DFT results

compound; case; functional; result
the product complex of the gas-phase protolysis Ir(EtCp)(CO)2 + HCl → IrCl(CO)2 + EtCpH; "singlet; EtCpH: 1-ethylcyclopentadiene"; ωB97X-D3(BJ); "Ir-C distance (bond that the reaction breaks) 2.28 Å; Ir-C Mayer bond order (bond that the reaction breaks) 0.84; H-Cl distance (bond that the reaction breaks) 4.97 Å; H-Cl Mayer bond order (bond that the reaction breaks) 0.00; Ir-Cl distance (bond that the reaction forms) 2.33 Å; Ir-Cl Mayer bond order (bond that the reaction forms) 0.72"
vapor-phase conversion of Ir(CH₂CHCH₂)(CO)₃ and Zn(C₂H₅)₂ into Ir(C₂H₅)(CO)₃ and Zn(CH₂CHCH₂)(C₂H₅) by exchange of ligands; -; ωB97X-D3(BJ); "Ir-C distance (new bond in the first product) 2.15 Å; Ir-C Mayer bond order (new bond in the first product) 0.77; Hirshfeld charge on the Ir in the first product -0.01 e; Zn-C distance (new bond in the second product) 1.96 Å; Zn-C Mayer bond order (new bond in the second product) 1.02; Hirshfeld charge on the Zn in the second product 0.49 e"